Simulation summary

* face-centered cubic palladium: DFT (PBEsol) DOS within ~0.2 eV of EF 2.137 states/eV per atom, average electron speed at the Fermi level 2.982 10⁵ m/s, shear modulus (VRH average) 54.10 GPa, Young's modulus E in the Hill approximation 149.4 GPa, elastic stiffness constant C11 249.5 GPa, elastic stiffness constant C12 187.9 GPa; vs expt.: shear modulus = 43 GPa (polycrystal, 298 K, coarse-grained, ultrasonic), Young's modulus = 112 GPa (fcc, 298 K), C11 = 226.2 GPa (280 K), C12 = 176.1 GPa (0 K, adiabatic)